## BaSiC in #216
r²SCAN results
formation energy: 0.31 eV per atom

## YScMg2 in R-3m
r²SCAN results
remark: the magnetic order is undecided
largest site-resolved magnetic moment: 0.23 Bohr magnetons
magnetization: 0.00 T
magnitude of the spin polarization at the Fermi level: 0.00 %
magnetic energy difference ΔE = E_other − EFM (lowest-energy other order): -1 meV per magnetic atom

## PbYMn2Te8 in Pmma, wavelength: 633, thickness: 10
r2SCAN+rVV10, for the best-conducting or the mean polarisation results
remark: above a zero of ε1 at 1.25 eV that is too damped to count
lowest plasmon energy for the electric field along the most conductive direction or averaged over directions: 15.49 eV

## ordered Cs2Te1.5Se0.5S in #2
r2SCAN+rVV10 results
calculated density: 4.54 g cm⁻³
E_hull (compound itself excluded from the hull): 19 meV/atom
cohesive energy (E_coh): 2.94 eV per atom

## SnGeSe2 in R3m
r²SCAN results
bulk modulus: 22 GPa

## Lu7Mn9Te32 in P4mm
r2SCAN+rVV10 results
calculated density: 6.70 g cm⁻³
E_hull (compound itself excluded from the hull): 68 meV/atom
cohesive energy (E_coh): 3.71 eV per atom
D(EF): 0.18 per eV per atom

## Sc31N32 in #221
r²SCAN results
remark: the magnetic order is undecided
largest site-resolved magnetic moment: 0.21 Bohr magnetons
magnetization: 0.03 T
magnitude of the spin polarization at the Fermi level: 0.00 %
magnetic energy difference ΔE = E_other − EFM (lowest-energy other order): 3 meV per magnetic atom

## ZrSnO4 in #65, temperature: 300
HSE results
lattice thermal conductivity along the c axis at 300 K (BTE, HSE06): 40.67 W/m-K

## NiPtO3 in #14
Boltzmann equation in r2SCAN+U results
remark: without scattering by spins
κ_lat anisotropy ratio (max/min) at 300 K from BTE calculations using r2SCAN with a Hubbard U correction: 1.46
κ_lat along the lowest-conductivity axis (T = 300 K, BTE, r²SCAN+U): 17.13 W/m-K
κl,avg at T = 300 K from r²SCAN+U: 20.8 W/m-K

## ordered Mg0.5Hg0.5Sb in #14
r²SCAN results
shear modulus μ: 18 GPa
Young's modulus E: 48 GPa

## ZnAlAsSe in #156
HSE06 with spin-orbit coupling where it matters, at 300 K results
electron density-of-states effective mass (HSE06): 0.16 m₀

## NdWN3 in #33, gap: own, wavelength: 1550, thickness: 500
r2SCAN with independent particles and r2SCANh's gap, at 1550 nm results
remark: 4f levels left out
refractive index at 1550 nm (for photon energies below the direct gap): 3.30
birefringence at 1550 nm (if below the direct band gap): 0.284